DFT results

r2SCAN run on CuWO3F2 (P21/m) finished: net moment = 0.1 μB/atom
B3PW91 run on CaFeOTe (P21/m), ε_biax = +2% in the (001) plane finished: net moment = 0.0 μB/atom
r2SCAN run on EuCuSBr (P4/nmm) finished: net moment = 1.7 μB/atom
HSE06 run on Na2MnSnTe4 (P-4) finished: net moment = 0.0 μB/atom
TASK run on CrIBr2 (C2), magnetic moments reversed on every other (001) plane finished: net moment = 0.0 μB/atom
HSEsol run on ErLi2Au3 (P4/mmm) (remark: not the ground state; doubtful: the run may have ended in a false, metastable or unconverged electronic or spin state) finished: net moment = 0.4 μB/atom
HSE06 run on Mn2PtPdNi2 (P4/mmm) finished: net moment = 1.8 μB/atom
WC run on FePt2Ni (P4/mmm), ε_biax = -1.5% in the (001) plane finished: net moment = 1.2 μB/atom
HISS run on La2Co4MgZn (Amm2) (remark: doubtful: it relaxed to a cell whose proportions differ from the given one's by over 8%) finished: net moment = 0.9 μB/atom
r2SCAN run on Fe4PtNi (Cmmm), +1.6% biaxial strain in the (001) plane finished: net moment = 2.0 μB/atom
PBEsol run on corundum-type V2O3, at 3 gigapascals finished: net moment = 0.4 μB/atom
PBEsol run on FeRh2Al (P4/mmm), 120° spiral magnetic order finished: net moment = 0.0 μB/atom
PBEsol run on NaAu3MnTe4 (P-43m) finished: net moment = 0.3 μB/atom
HSE06+D3(BJ) run on NbMo2Se4Te2 (P3m1) finished: net moment = 0.1 μB/atom
r2SCAN run on EuRh2 (Fd-3m), ε_biax = -2.4% in the (001) plane finished: net moment = 2.1 μB/atom
r2SCAN run on TiCo6Si5 (Cmmm), at 3 gigapascals finished: net moment = 0.5 μB/atom